First-principles data

Be-doped polar orthorhombic HfO2 (Pca2₁) with Be on 6.25% of cation sites and charge-compensating vacancies on 3.12% of O sites, zero pressure, one Hf30Be2O62 SQS by r2SCAN+rVV10 => Q_Bader(Be), mean 1.76 e, Q_Bader(Hf), mean 2.73 e, Q_Bader(O), mean -1.38 e
monoclinic (P21/c) Hf0.5Zr0.5O2 with Be on 3.12% of the cation sites and compensating vacancies on 1.56% of the O sites, clamped to the polar phase's (001) plane at +2% biaxial strain, in its own lowest orientation, one quasi-random Zr16Hf15BeO63 cell by r2SCAN+rVV10 => Q_Bader(Be), mean 1.76 e, Q_Bader(Hf), mean 2.72 e, Q_Bader(Zr), mean 2.68 e, Q_Bader(O), mean -1.36 e